Calculated properties

crystal  space group  case  theory  remark  result  lab value
C (carbon)  -  isolated sheet  AIREBO (force field)  -  lowest optical phonon at the zone centre (negative if imaginary) 512.4 cm⁻¹  -
GdRuNiSi2  I-4m2, No. 119  uniaxially strained by +0.75% along [001]  DFT (PBE)  -  net magnetic moment 1.4 μB/atom  -
Ta5NbV2C8  P2/m  +1.5% uniaxial strain along [100]  DFT (PBEsol)  -  density of states within about 0.4 eV of the Fermi level 0.393 states/eV per atom  -
Bi2O3 (bismuth trioxide)  Fdd2, No. 43  (010) plane strained biaxially by -1%  PET-MAD-S 1.6 (machine-learned potential)  -  energy relative to the unstrained cell 0.758 meV/atom; mean in-plane stress, positive in tension -0.681 GPa  -
Co2GeSi  Pmn21, No. 31  -  WC  -  net magnetic moment 0.1 μB/atom  -
GeSi4C4Sn  P3m1, No. 156  -  r2SCAN meta-GGA  -  density of states within about 0.2 eV of the Fermi level 0.118 states/eV per atom  -
Zn4S3O  P3m1, No. 156  (0001) plane strained biaxially by -2%  MACE-MPA-0 (machine-learned potential)  -  energy relative to the unstrained cell 6.872 meV/atom; mean in-plane stress, positive in tension -3.125 GPa  -
Sr4IBr7  Cm, No. 8  -  DFT (PBE)  doubtful: it includes the strain energy of another functional's geometry  formation energy -2.2 eV/atom  -
Ag2CuSn  Pm, No. 6  -  SevenNet-0 (machine-learned potential)  -  shear modulus (Hill average) 12.79 GPa; Young's modulus (Hill average) 36.50 GPa; Poisson's ratio (Hill average) 0.427; longitudinal speed of sound in a polycrystal 3.293 km/s; transverse speed of sound in a polycrystal 1.175 km/s; elastic Debye temperature 152.1 K  -
ZrV2H4  I41/a, No. 88  (110) plane strained biaxially by +2.4%  DFT (PBE)  -  volume 9 Å³/atom  -
ScGaAlN3  Cmmm, No. 65  -  SevenNet-l3i5 (machine-learned potential)  -  bulk modulus 215 GPa  -
AlB2-type VB2  P6/mmm  -  DFT (PBE)  -  elastic constant C13 125.4 GPa; elastic constant C33 481.3 GPa; elastic constant C44 223.1 GPa; Poisson's ratio (Hill average) 0.170; longitudinal speed of sound in a polycrystal 10.87 km/s; transverse speed of sound in a polycrystal 6.858 km/s  -
NaTlO  P63mc, No. 186  (0001) plane strained biaxially by -0.5%  DFT (PBEsol)  without LO-TO splitting  highest zone-center phonon frequency 425 cm-1  -
FeZn2Al3  R-3c  -  DFT (PBE)  -  lattice constant a 4.902 Å; lattice constant c 24.56 Å  -
Ni4PbP10  R3m, No. 160  -  DFT (PBE)  -  net magnetic moment 0.0 μB/atom  -
Sc4AlGaN6  P4/nmm, No. 129  (100) plane strained biaxially by -1.5%  DFT (PBEsol)  -  energy relative to the unstrained cell 7.758 meV/atom; mean in-plane stress, positive in tension -7.795 GPa  -
HfO2  Pca21  -  r2SCAN meta-GGA  -  theoretical smallest direct gap 5.165 eV  HfO2 (phase not stated): smallest direct gap = 5.9 eV
YCoNb2O8  P2/c, No. 13  -  PBE+U  -  lattice constant a 5.119 Å; lattice constant b 5.874 Å; lattice constant c 10.90 Å; β of the conventional cell 115.4 °  -
NbP (niobium phosphide)  Pnma, No. 62  -  DFT (PBEsol)  -  density 6.491 g/cm³; mean distance to the nearest neighbour 2.481 Å; lattice constant a 5.961 Å; lattice constant b 3.297 Å; lattice constant c 6.451 Å; mean distance from the Nb site to its 6 nearest neighbours 2.562 Å  NbP (tetragonal, I41md): density = 6.5 g/cm³ (298 K)
WMo3Te8  Pm, No. 6  -  r2SCAN meta-GGA  -  density of states within about 0.4 eV of the Fermi level 0.307 states/eV per atom  -
GaBNSb  Pmn21, No. 31  -  r2SCAN meta-GGA  -  formation energy 0.0 eV/atom  -
LaSc2FeO6  R3, No. 146  -  r2SCAN meta-GGA  -  net magnetic moment 0.5 μB/atom  -
GeSn5N8  Pm, No. 6  -  PBE+D3(BJ)  -  lowest optical phonon at the zone centre (negative if imaginary) -101.2 cm⁻¹  -
Ge2ZrTiO6  Pmm2, No. 25  -  DFT (PBEsol)  -  lattice constant a 3.850 Å; lattice constant b 7.643 Å; lattice constant c 4.421 Å; density 4.854 g/cm³; mean distance to the nearest neighbour 1.944 Å; shortest distance from Ti to another atom 1.710 Å  -
In4AlGaSe3S3  Cm, No. 8  +2% biaxial strain in (001), no Poisson relaxation  DFT-LDA  -  mean electron effective mass 0.22 m_e  -
GeSc2Se2Te2  I-4m2, No. 119  (001) plane strained biaxially by +1.6%  r2SCAN meta-GGA  -  energy relative to the unstrained cell 5.947 meV/atom; mean in-plane stress, positive in tension 2.221 GPa  -
LiCdPO4  I-4, No. 82  -  DFT (PBE)  -  shear modulus (Hill average) 21.30 GPa; Young's modulus (Hill average) 56.92 GPa; elastic constant C11 83.97 GPa; elastic constant C12 41.75 GPa; elastic constant C13 49.22 GPa  -
Mg3ZnO4  C2/m, No. 12  -  DFT (PBE)  -  hole mass (harmonic mean over directions) 1.204 m_e  -
ZnAl2O4  Fd-3m  on the lattice of ZnGa2O4  HSE06 hybrid DFT  -  theoretical smallest direct gap 5.148 eV  -
HfSn2GeO8  Pmmm, No. 47  -  DFT (PBE)  -  mean electron effective mass 0.23 m_e  -
Co2Ni3Si10  R-3m, No. 166  (0001) plane strained biaxially by -1.6%  DFT (PBE)  -  density of states within about 0.4 eV of the Fermi level 0.207 states/eV per atom  -
SnMgO2  Imma, No. 74  +3% biaxial strain in (001), no Poisson relaxation  vdW-DF-C09  -  theoretical smallest direct gap 1.496 eV  -